DFT results

HSE gives InGaO3 [R3c] a computed energy gap of 3.40 eV. In experiments on InGaO3 (β-Ga2O3 type, C2/m), the band gap is 3.3 eV (approximate).

HSE06@PBE gives Al2AsGaP2(100) [#44] (11.7 Å film) an ionization potential (IP) of 5.90 eV.

GGA-PBE gives the v_Si^{0} defect (site 1 of 9) in CSi3 [#156] (36-atom cell) (remark: doubtful: the result may have an error that comes from the set-up or the analysis) an average outward movement of the atoms coordinating the defect site of 0.627 Å.

TPSS predicts that B3Fe2Ni2 [#15] (remark: doubtful: it includes the strain energy of another functional's geometry) has a ΔEf of -0.24 eV/atom.

GGA-PBE gives the O_N defect in MoN2Ti [#187] (1 in 18) an electronic DOS in a window of about ±0.4 eV centered on the Fermi energy of 0.318 states/eV per atom.

r2SCAN+rVV10 gives zinc-blende NSc [#216] a ΔEf of -1.90 eV/atom. Measurements on NSc (Fm-3m) find a formation enthalpy of -285 kJ/mol (298 K).

GGA-PBE gives the v_O^{0} defect (next to 1 Ge and 2 Si) in GeO8Si2Sn [#35] (24-atom cell, from the pure elements) a defect formation enthalpy ΔHf of 4.17 eV.

GGA-PBE gives the v_Ti^{0} defect in N2TiZr [#123] (32-atom cell) an electronic DOS in a window of about ±0.4 eV centered on the Fermi energy of 0.388 states/eV per atom.